When an Ir adatom on Al(110) is calculated with r2SCAN+rVV10 (remark: this method missed its lab check on metal adatoms; the adatom is metastable, as it's lower once it enters or rearranges the surface), the adsorption energy from the free atom (negative if bound) is -8.477 eV.